First-principles data

With HSE06, we obtain for SrPt2Zn4 in P4_2/mnm a calculated bandgap energy of 0.0 eV.
With HSE06, we obtain for the Zr2TiN2 (100) surface in C2/m (9.2 Å thick layer) a work function φ of 2.7 eV.
With LDA, we obtain for the (10-10) surface of Sr6SiSn2 in P-62m (7.5 Å film) (remark: doubtful: it includes the strain energy of another functional's geometry) a surface formation energy of 0.9 J/m².
With PET-OMat-S (machine-learned potential), we obtain for the ScInS2 (11-20) surface in P6_3/mmc (3.7 Å thick layer) a surface formation energy of 0.4 J/m².
Calculations on Pt3Cu2 in R-3m with PET-MAD-S 1.6 (machine-learned potential) yield a single-crystal elastic constant C44 of 61.48 GPa, a ν (Hill average) of 0.336, a longitudinal sound velocity vl (polycrystalline) of 4.342 km s⁻¹, a vt (polycrystal) of 2.160 km s⁻¹ and a θD from elastic constants of 299.8 K.
Calculations on scheelite-type SrMoO4 in I41/a with HSE06 yield a calculated bandgap energy of 5.4 eV.
With HSE06, we obtain for the (010) surface of MgCdSe2 in Cm (10.6 Å film) an IP of 6.5 eV.
With PET-OMat-S (machine-learned potential), we obtain for chlorine on the selenium site (Cl_Se) in AgZn2GaSe4 in I-42m (sublattice concentration 1/16) a substitution energy E_sub of 0.1 eV.